Simulation summary

r2SCAN+rVV10 run on Na2In2GeSe6 in Cc, monoclinic finished: m_e* at 9° from the (100) plane normal = 0.34 m₀, electron effective mass along [010] = 0.38 m₀, effective mass of electrons at an angle of 9° to the crystallographic c axis = 0.40 m₀
DFT-r2SCAN run on NiPt in Cm finished: magnitude of the Pt spin magnetic moment with spin-orbit coupling = 0.30 μB, net spin magnetic moment including spin–orbit interaction = 1.16 μB per formula unit
DFT-r2SCAN run on Y6Mg5Ga in Cmmm, orthorhombic finished: K_0 = 47 GPa
DFT-r2SCAN run on KScW2O8 in C2/c, monoclinic finished: average net Bader charge per K atom = 0.87 e, average net Bader charge per Sc atom = 2.18 e, average net Bader charge per W atom = 3.10 e, average net Bader charge per O atom = -1.16 e
DFT-r2SCAN run on MnRuIr2 in I4/mmm, tetragonal finished: unscreened Drude plasma frequency ħω_p = 5.18 eV, minimum unscreened ħω_p over polarizations = 3.00 eV, quasi-static Q_LSPR (−ε_1/ε_2) at 633 nm = 0.08, total solar absorptance of an opaque surface = 30 %, visible light transmission (VLT) through a 10 nm film = 8 %, hyperbolic window width = 0.00 eV
DFT-r2SCAN run on LaNiCuGa2 in P4/nmm, tetragonal finished: average net Bader charge per La atom = 1.53 e, average net Bader charge per Ni atom = -0.71 e, average net Bader charge per Cu atom = -0.42 e, average net Bader charge per Ga atom = -0.20 e
DFT-r2SCAN run on Co4Rh in I4/m, tetragonal finished: ε_1 at 633 nm = -7.4, imaginary part of the dielectric constant at a wavelength of 633 nm = 24
r2SCAN+U shifted to the HSE06 gap run on Y2MnHfO6 in P21/c, monoclinic finished: refractive index at 589 nm at 22° to the c axis = 2.00, 589 nm refractive index along an indicatrix axis inclined at 11° to a = 2.06, n_b(589 nm) = 2.06
DFT-r2SCAN run on Na2UTiN4 in P2/m, monoclinic finished: U 6d orbital occupancy per atom = 2.0, mean energy of the filled uranium 6d states measured from the valence band edge = -3.62 eV, U 5f orbital occupancy per atom = 2.6, mean energy of the filled uranium 5f states measured from the valence band edge = -1.99 eV, Ti 3d orbital occupancy per atom = 2.2, mean energy of the filled titanium 3d states measured from the valence band edge = -2.95 eV
DFT-r2SCAN run on TiCoCuIn in F-43m finished: logarithmic volume derivative of the magnetic moment = 1.29, modulus of hydrostatic compression = 137 GPa
DFT-r2SCAN run on Na2ScPuO6 in R-3, rhombohedral finished: E_form = -2.7 eV per atom
DFT-r2SCAN run on PrFeGe3 in I4mm, tetragonal finished: Pr 5d orbital occupancy per atom = 2.3, DOS-weighted average of E − E_F over occupied Pr 5d states = -2.97 eV, Fe 3d orbital occupancy per atom = 7.0, DOS-weighted average of E − E_F over occupied Fe 3d states = -2.09 eV, Ge 4s orbital occupancy per atom = 1.5, DOS-weighted average of E − E_F over occupied Ge 4s states = -8.52 eV
r2SCAN+rVV10 run on SiTe3 in Pnma, orthorhombic finished: worst-axis resistivity scaling figure of merit ρ_0 × λ = 720 ×10⁻¹⁶ Ω m²
r2SCAN+rVV10 run on α-Mg3Bi2 in P-3m1, trigonal finished: density-of-states mass of conduction electrons = 0.65 m₀, effective conduction band density of states (300 K) = 1.3e+19 per cm³, CB1–CB2 separation = 1.04 eV, effective mass of a hole (m*_h) = 0.20 m₀, density of states effective mass of holes = 0.51 m₀, N_v at 300 K = 9.1e+18 per cm³
r2SCAN+rVV10 run on CuGaTe2 in R3m, rhombohedral finished: stiffness matrix element C11 = 86.7 GPa, stiffness matrix element C12 = 47.9 GPa, stiffness matrix element C13 = 31.0 GPa, stiffness matrix element C33 = 105 GPa, stiffness matrix element C44 = 22.0 GPa, stiffness matrix element C14 = -6.6 GPa
DFT-r2SCAN run on Pd4AuSn in C2/m, monoclinic finished: stiffness matrix element C46 = -2.8 GPa
DFT-r2SCAN run on Ca2NiRhZn in Imm2, orthorhombic finished: principal component of the electric field gradient at the calcium site = -2.81 ×10²¹ V/m², η_Q(Ca) = 0.87, absolute value of the nuclear quadrupole coupling constant of calcium = 2.77 MHz, highest Ca NQR frequency = 0.546 MHz, principal component of the electric field gradient at the nickel site = -4.40 ×10²¹ V/m², η_Q(Ni) = 0.33
HSE06+SOC run on HgCdSe2 in P3m1, trigonal finished: CBM effective mass = 0.06 m₀
DFT-r2SCAN run on Sc4Pt2Cu3 in P-3m1, trigonal finished: hyperbolic window width = 0.00 eV, mean imaginary part of the interband dielectric function from 800 to 2500 nm = 46
DFT-r2SCAN run on AgIn2S3Cl in R-3m, rhombohedral finished: nearest-neighbour bond length d(Ag–S) = 2.48 angstrom, nearest-neighbour bond length d(In–S) = 2.58 angstrom, nearest-neighbour bond length d(In–Cl) = 2.78 angstrom
DFT-r2SCAN run on CaIr6Si4 in P-6m2, hexagonal finished: atomic volume = 15 Å^3/atom
r2SCAN+rVV10 run on YScTe2 in R3m, rhombohedral finished: partial DOS of Y 4d states at E_F per eV and Y atom = 0.43, partial DOS of Sc 3d states at E_F per eV and Sc atom = 0.87, partial DOS of Te 5s states at E_F per eV and Te atom = 0.004, partial DOS of Te 5p states at E_F per eV and Te atom = 0.037
r2SCAN+U run on LaY3Cr4O12 in Pm, monoclinic finished: effective mass of holes at an angle of 9° to [10−1] = 3.3 m₀, b-axis hole mass m_h,b = 4.4 m₀, effective mass of holes at an angle of 12° to [101] = 5.2 m₀
DFT-r2SCAN run on YRhIrIn in F-43m, cubic, 193Ir Mössbauer spectrum finished: Ir IS vs. Ir metal = -0.42 mm/s, QS(Ir) = 0.00 mm/s